Simulation summary

cubic copper (Cu) [#225], adsorbed atomic S on the (111) surface, S adsorbed at the close-packed B step (triangular microfacet), coordinated to 2 Cu at its upper edge, 1 at its base and 2 in the terrace, one adsorbate every 7.6 Å along the step, unreconstructed stepped (332) with 11.7 Å wide terraces by GGA-PBEsol -> height relative to the unrelaxed step edge -0.21 angstrom, in-plane offset Δx from the unrelaxed step edge in the step-down direction 1.93 angstrom, d_min(S-Cu) 2.31 angstrom
hexagonal ruthenium metal (Ru) [#194], adsorbed atomic Cl on the (0001) surface, unreconstructed vicinal (01-19) surface with alternating A and B steps, mean terrace width 10.5 Å, Cl in an hcp site at the close-packed B step (triangular microfacet), bound to 1 step-edge and 2 terrace Ru atoms, one Cl per 8.1 Å of step length by GGA-PBEsol -> height relative to the unrelaxed step edge 1.82 angstrom, in-plane offset Δx from the unrelaxed step edge in the step-down direction -1.49 angstrom, d_min(Cl-Ru) 2.42 angstrom
cubic nickel (Ni) [#225], solute Ag on the (111) surface, unreconstructed stepped (332) surface, 11.3 Å wide terraces, close-packed B steps with triangular microfacets, one step-edge Ni replaced by Ag every 7.3 Å along the edge by GGA-PBEsol -> height relative to the unrelaxed step edge 0.24 angstrom, in-plane offset Δx from the unrelaxed step edge in the step-down direction 0.16 angstrom, d_min(Ag-Ni) 2.55 angstrom